{"formula": "amorphous Ge17Te75Se8 (at.%)", "xc": "r²SCAN with HSE06's shift", "remark": "a learned potential made the glass; this method failed a lab check: Tauc gap, between like materials", "calculated Tauc bandgap E_g [eV]": 0.684}
{"formula": "amorphous Ge21Te17S62 (at.%)", "xc": "r²SCAN with HSE06's shift", "remark": "a learned potential made the glass; this method failed a lab check: Tauc gap, between like materials", "calculated Tauc bandgap E_g [eV]": 1.57}
{"formula": "amorphous Si0.4Y0.32Al0.28O1.39N0.21", "xc": "r²SCAN with HSE06's shift", "remark": "a learned potential made the glass", "calculated Tauc bandgap E_g [eV]": 5.24, "n at 633 nm": 1.781}
{"formula": "amorphous (Al2O3)0.449(HfO2)0.348(MgO)0.203", "xc": "r²SCAN with HSE06's shift", "remark": "a learned potential made the glass", "calculated Tauc bandgap E_g [eV]": 5.88, "n at 633 nm": 1.785}
{"formula": "amorphous Ag20Sb16Te38Se26 (at.%)", "xc": "r²SCAN with HSE06's shift", "remark": "a learned potential made the glass; this method failed a lab check: Tauc gap, between like materials", "calculated Tauc bandgap E_g [eV]": 0.478}
{"formula": "amorphous (HfO2)0.647(La2O3)0.098(SiO2)0.197(Y2O3)0.058", "xc": "r²SCAN with HSE06's shift", "remark": "a learned potential made the glass", "calculated Tauc bandgap E_g [eV]": 5.75, "n at 633 nm": 1.975}
{"formula": "amorphous Si0.51B0.49O1.03N0.48", "xc": "r²SCAN with HSE06's shift", "remark": "a learned potential made the glass", "calculated Tauc bandgap E_g [eV]": 5.07, "n at 633 nm": 1.626}
{"formula": "amorphous Zr0.72Hf0.19Al0.09O0.98N0.65", "xc": "r²SCAN with HSE06's shift", "remark": "a learned potential made the glass", "calculated Tauc bandgap E_g [eV]": 3.18, "n at 633 nm": 2.470}
{"formula": "amorphous (Ta2O5)0.257(ZrO2)0.405(HfO2)0.243(Lu2O3)0.095", "xc": "r²SCAN with HSE06's shift", "remark": "a learned potential made the glass", "calculated Tauc bandgap E_g [eV]": 4.84, "n at 633 nm": 2.118}
{"formula": "amorphous Ge11As40Te49 (at.%)", "xc": "r²SCAN with HSE06's shift", "remark": "a learned potential made the glass; this method failed a lab check: Tauc gap, between like materials", "calculated Tauc bandgap E_g [eV]": 0.792}
{"formula": "amorphous (B2O3)0.429(MgO)0.314(ZrO2)0.257", "xc": "r²SCAN with HSE06's shift", "remark": "a learned potential made the glass", "calculated Tauc bandgap E_g [eV]": 5.74, "n at 633 nm": 1.709}
{"formula": "a-Al0.47Si0.24Hf0.21Zr0.08O1.765", "xc": "r²SCAN with HSE06's shift", "remark": "a learned potential made the glass", "calculated Tauc bandgap E_g [eV]": 5.67, "n at 633 nm": 1.780}